C$_{9}$H$_{9}$ClO$_{3}$ (P2$_{1}$), at 1 GPa | RS-DDH | calculated bandgap energy: 5.79 eV
indium aluminum antimonide (InAlSb$_{2}$) (R3m), (0001) biaxial strain, ε = -2% | GGA-PBEsol | calculated bandgap energy: 0.44 eV
MnCdAl2 (I4/mmm), on the lattice of MnGaAl2 | HSE06 hybrid DFT | calculated bandgap energy: 0.00 eV
strontium ruthenium zirconium oxide (Sr$_{2}$RuZrO$_{6}$) (P4/mmm) | HSE06 hybrid DFT | calculated bandgap energy: 0.00 eV
CdPb4Se5 (I4/mmm) | rSCAN | calculated bandgap energy: 0.53 eV
C$_{13}$H$_{11}$Br$_{2}$N$_{2}$Sb (Cm), (001) biaxial strain, ε = -0.8% | DFT-LDA | calculated bandgap energy: 1.98 eV
K$_{4}$Sn$_{4}$As$_{2}$SbP (Cm) | GGA-PBEsol | calculated bandgap energy: 0.47 eV
SmCo₃B (Pm3̄m), in the SmRh₃B lattice | WC (remark: doubtful) | calculated bandgap energy: 0.00 eV
Al$_{5}$P$_{4}$Sb (R3m) | HSE03 | calculated bandgap energy: 0.40 eV
Li$_{3}$SbSSe$_{3}$ (R3m) | r2SCAN0 | calculated bandgap energy: 4.04 eV
Pb$_{4}$Sn$_{2}$S$_{3}$Se$_{3}$ (Cm), (100) biaxial strain, ε = -1% | MS-PBEl | calculated bandgap energy: 0.29 eV
rubidium zinc tin telluride (Rb$_{2}$ZnSnTe$_{4}$) (I$\bar{4}$2m), -0.5% strain applied along the [001] axis | sX-LDA | calculated bandgap energy: 1.26 eV
Ba6NiMn (P-31c) | GGA-PBEsol (remark: not the ground state) | calculated bandgap energy: 0.00 eV
Ag$_{5}$PdAl$_{9}$ intermetallic (R3), ε$_{biax}$ = +3.6% in the (10$\bar{1}$0) plane, all other strains zero | GGA-PBEsol | calculated bandgap energy: 0.00 eV
nickel cobalt germanide (NiCo$_{6}$Ge) (P$\bar{6}$m2), (0001) biaxial strain, ε = +0.75% | vdW-DF2 | calculated bandgap energy: 0.00 eV
W$_{4}$Pd intermetallic (Fmmm) | r2SCAN meta-GGA | calculated bandgap energy: 0.00 eV
W2MoSi2 (P4/mbm) | PBEsol+DMFT | calculated bandgap energy: 0.00 eV
Li$_{2}$SiSO$_{6}$ (R3) | PBE0+SOC | calculated bandgap energy: 7.97 eV
BiCaPSr₂ (P4/mmm) | WC | calculated bandgap energy: 0.00 eV
C6H8N2O2 (P21/c), at 3 GPa | DFT-LDA | calculated bandgap energy: 1.95 eV
LiNbPtZn intermetallic (F$\bar{4}$3m) | HSE12s | calculated bandgap energy: 0.90 eV
calcium tungsten nitride (Ca$_{2}$W$_{2}$N$_{5}$) (C2/m), +3% [010]/[001] shear strain | vdW-DF-cx | calculated bandgap energy: 0.00 eV
cesium bismuth sulfide (CsBiS$_{2}$) (R3m) | DD-RSH-CAM | calculated bandgap energy: 2.05 eV; vs measured: CsBiS2 (γ): band gap 1.1 eV
FeNi$_{4}$Zn$_{3}$ intermetallic (P4/mmm) | WC | calculated bandgap energy: 0.00 eV